DFT results

## TaVSiC3 [P3m1]
DFT-PBEsol results
D(E) averaged from about 0.2 eV below to about 0.2 eV above EF: 0.460 states/eV per atom

## Zn2Ge3 [C2/m]
HSE12s results
D(E) averaged from about 0.2 eV below to about 0.2 eV above EF: 0.325 states/eV per atom

## PbZr3C [Cmcm]
DFT-PBEsol results
D(E) averaged from about 0.2 eV below to about 0.2 eV above EF: 0.485 states/eV per atom

## Ga2Hg2Sr [P4/nmm], biaxial ε∥ = +2%, (110) plane
DFT-PBEsol results
remark: doubtful
D(E) averaged from about 0.2 eV below to about 0.2 eV above EF: 0.351 states/eV per atom

## Al4Pd5Y [P4/mmm], uniaxial strain ε = +1.5% along [100]
DFT-r2SCAN results
remark: doubtful
D(E) averaged from about 0.2 eV below to about 0.2 eV above EF: 0.371 states/eV per atom

## CuCoIrTi [F-43m]
MS-PBEl results
D(E) averaged from about 0.2 eV below to about 0.2 eV above EF: 0.911 states/eV per atom
average vF: 2.164 10⁵ m/s
maximum site-projected spin moment: 1.330 μB

## Sc3Mn2PtGe3 [Amm2], spins alternating (010) planes
vdW-DF2 results
D(E) averaged from about 0.2 eV below to about 0.2 eV above EF: 0.976 states/eV per atom
maximum site-projected spin moment: 2.752 μB
E − EFM (FM-initialized reference): 3.45 meV per Mn atom

## OsBaSbO6 [P312]
AM05 results
D(E) averaged from about 0.2 eV below to about 0.2 eV above EF: 0.404 states/eV per atom
spin polarisation near the Fermi level: 63.05 %
maximum site-projected spin moment: 1.681 μB

## TlCaO3 [Pm-3m]
rMGGAC results
D(E) averaged from about 0.2 eV below to about 0.2 eV above EF: 0.200 states/eV per atom

## MgTi3C [Pm-3m]
DFT-HSE06 results
D(E) averaged from about 0.2 eV below to about 0.2 eV above EF: 0.395 states/eV per atom

## Ru2NiAl3 [P4/mmm], +1.6% uniaxial strain along [001]
vdW-DF2 results
D(E) averaged from about 0.2 eV below to about 0.2 eV above EF: 0.525 states/eV per atom

## Al2W3Ta2 [R-3m]
SCAN results
D(E) averaged from about 0.2 eV below to about 0.2 eV above EF: 0.586 states/eV per atom

## LaCuAl [P-6m2], on the lattice of LaPdAl
DFT (LDA) results
D(E) averaged from about 0.2 eV below to about 0.2 eV above EF: 1.238 states/eV per atom
average vF: 2.752 10⁵ m/s

## MnWCaP2 [I-4m2], uniaxial [100] strain of +2%, laterally clamped
MVS results
D(E) averaged from about 0.2 eV below to about 0.2 eV above EF: 0.470 states/eV per atom
spin polarisation near the Fermi level: -18.52 %
maximum site-projected spin moment: 3.168 μB

## Rh3Mn2Sb [P-3m1], biaxial ε∥ = -1.5%, (0001) plane
DFT-PBEsol results
D(E) averaged from about 0.2 eV below to about 0.2 eV above EF: 0.592 states/eV per atom
spin polarisation near the Fermi level: -6.90 %
maximum site-projected spin moment: 3.716 μB
MCA energy (positive for easy-axis anisotropy): 0.066 meV atom⁻¹
E_MCA/V (easy axis positive): 0.734 MJ/m³
orbital part of the moment on the most strongly magnetic element: 0.021 μB

## Ta3W [Immm], +5.4% shear strain between [100] and [010]
r2SCAN+rVV10+SOC results
D(E) averaged from about 0.2 eV below to about 0.2 eV above EF: 0.906 states/eV per atom
average vF: 4.775 10⁵ m/s